Simulation summary

With harmonic transition-state theory on rev-vdW-DF2, we obtain for the reaction RuCp2* → Ru(Cp)* + (Cp)* on Ru(0001) precovered with 3.8 CO per nm² (supercell area of 1.59 nm²) (remark: this method missed its lab check on clean surfaces' barriers; any barrier to entering the layer is left out; the saddle is mainly another motion than the bond's breaking; may be too fast, as any rise to the separated fragments isn't counted) a log10(reaction probability per collision from the gas) at 300 °C, site blocking by the layer ignored of -2.3.

Calculations on the bond-breaking step MoF₅* → MoF₄* + F* on fluorine-precovered molybdenum (110), 10.7 F nm⁻² (supercell area of 1.12 nm²) with harmonic transition-state theory on RPBE//rev-vdW-DF2 (remark: the layer has a lower arrangement that the search missed; the layer rearranges into a higher form than its reference, and a lower one may exist; may be too fast, as any rise to the separated fragments isn't counted) yield a log10(reaction probability per collision from the gas) at 300 °C, site blocking by the layer ignored of -3.0.